DFT results

formula	case	method	remark	solution energy E_sol referenced to rutile-phase TiO2 and monoclinic ZrO2 [eV per Ti]
m-ZrO2 (-111) slab in vacuum (P21/c, 6 cation layers)	with 2 H2O taken up on each face, doped with 1 Ti for Zr per 44 Å² cell, dopants in the outermost cation layer	LDA on r2SCAN+rVV10 geometries	not checked against measurements	0.187